Task: estimate the r²SCAN result for Sn<sub>4</sub>PbGeTe<sub>6</sub> (C2/m).
Answer: cell volume per atom 31.8 Å³ per atom